DFT results

Formula & Symmetry & Case & Theory & Remark & Result \\
\hline
GeSi3C4 & Cm & - & HSEsol & - & calculated band gap 3.10 eV \\
InAl3P2As2 & Pmm2 & +1.6% uniaxial strain along [100] & MACE-MPA-0 (machine-learned potential) & - & energy relative to the unstrained cell 1.832 meV/atom; uniaxial stress, positive in tension 1.565 GPa \\
W2ReO9 & Cmmm & - & PET-OMAD-S (machine-learned potential) & without LO-TO splitting & highest zone-center phonon 930 cm-1 \\
CaZrAg2Pb2 & P-62m & at 2 GPa & MACE-MPA-0+D3(BJ) (machine-learned potential) & - & volume 22.4 Å³/atom \\
δ-NbN & - & - & DFT (PBE) & without LO-TO splitting & highest zone-center phonon 374 cm-1 \\
GeSnO3 & I4/m & at 0.5 GPa & DFT (PBEsol) & - & electron effective mass 1.08 m_e \\
CoPd3Ni2Si3 & I-4m2 & - & DFT (PBEsol) & - & volume 14.0 Å³/atom \\
Ge2SSe & - & sheet & DFT (PBE) & without LO-TO splitting & highest zone-center phonon 311 cm-1 \\
In6As3SbP2 & P31m & -2% uniaxial strain along [0001] & DFT (PBEsol) & - & mean transverse strain 0.464 % \\
Pt5Rh3 & I4/mmm & - & r2SCAN meta-GGA & - & volume 14.7 Å³/atom \\
ordered Sn0.5Si0.5O2 & C2221 & - & r2SCAN meta-GGA & - & calculated band gap 3.53 eV \\
InVP2I2 & P-6m2 & - & PBE+D3(BJ) & - & density of states within about 0.2 eV of the Fermi level 0.456 states/eV per atom \\
Zr2CN & Imma & - & PET-MAD-S 1.6 (machine-learned potential) & - & volume 12.6 Å³/atom \\
Cd5HgS5Se & P31m & - & DFT (PBEsol) & - & calculated smallest direct gap 0.690 eV \\
27R-SiC & - & +2.4% biaxial strain in the (0001) plane & DFT (PBEsol) & - & strain normal to the (0001) plane -0.476 % \\
MgSc2C2 & P-6m2 & +0.5% biaxial strain in the (0001) plane & MACE-MPA-0 (machine-learned potential) & without LO-TO splitting & highest zone-center phonon 550 cm-1 \\